| Compound | Case | Method | Remark | Adsorption energy (against half a free [AlMe2Cl]2 molecule) [eV] |
|---|---|---|---|---|
| AlMe2Cl adsorbed on hydroxylated tetragonal SrTiO3(001), SrO-ended, with 3.3 OH that bridge two Sr and 3.3 lattice OH per nm² | molecular adsorbate, areal density 0.83 nm⁻² | r2SCAN+rVV10 | not checked against measurements; partly dissociated, with a bond stretched by over 18%; the real surface's reconstruction is left out; the surface is metastable, as it has a lower form | -2.49 |